Within GGA-PBEsol, B2 AlRh (Pm-3m) is found to have an avg. Fermi velocity v$_{F}$ of 5.735 10⁵ m/s, a polycrystalline shear modulus in the Voigt-Reuss-Hill approximation of 100.3 GPa, a Young's modulus (Voigt–Reuss–Hill average) of 260.2 GPa, a C$_{11}$ of 315.3 GPa, a C$_{12}$ of 162.3 GPa and a C$_{44}$ of 120.3 GPa.